Hf₅In [P6̄2m, #189] was studied in MACE-MPA-0 (machine-learned potential), where its ΔHf equals -0.06 eV/atom. Within SCAN, Mg₄RuRhIrAu [P2/m, #10] (remark: doubtful: it includes the strain energy of another functional's geometry) is found to have a ΔHf of -0.40 eV/atom. Within HSE06 hybrid DFT, Sr2SnPbH12 [R-3] (remark: doubtful: it includes the strain energy of another functional's geometry) is found to have a ΔHf of 0.10 eV/atom. CrCo₅Ga₄ [P4/mmm, #123] was studied in r2SCAN meta-GGA, where its ΔHf equals -0.14 eV/atom. Within GGA-PBEsol, BaScAuS₃ [Cmcm, #63] is found to have a ΔHf of -1.54 eV/atom. Within OFR2, Mg₃Pd₄Al₂ [P3̄m1, #164] (remark: doubtful: it includes the strain energy of another functional's geometry) is found to have a ΔHf of -0.69 eV/atom. Within r2SCAN meta-GGA, Pt8Cu3Ag [P-4m2] (remark: doubtful: it includes the strain energy of another functional's geometry) is found to have a ΔHf of 0.15 eV/atom. LaY₄P₅ [Immm, #71] was studied in r²SCAN+SOC, where its ΔHf equals -1.86 eV/atom. CsNaPo [P4/nmm, #129] was studied in r2SCAN meta-GGA, where its ΔHf equals -1.11 eV/atom. Within r2SCAN meta-GGA, Sr₂Cu₃AuSn₄ [P1, #1] is found to have a ΔHf of -0.43 eV/atom. La4AsTe3 [I4/mmm] was studied in r²SCAN+rVV10+SOC, where its ΔHf equals -1.85 eV/atom. Within MACE-MPA-0+D3(BJ) (machine-learned potential), a sheet of Hf3Zr2Se10 [C2/m] (1 layer) is found to have a ΔHf of -1.26 eV/atom.